| Formula | Case | Functional | Remark | Segregation energy at the most stable site, relative to a substitutional site in bulk Mo (negative = favorable segregation) [eV] |
|---|---|---|---|---|
| Mo(S) Σ3 (112)/[1-10] symmetric tilt grain boundary, bcc Mo host with S at the boundary | 1 solute atom per 0.73 nm² | DFT (r2SCAN) | this method missed its lab check | -0.66 |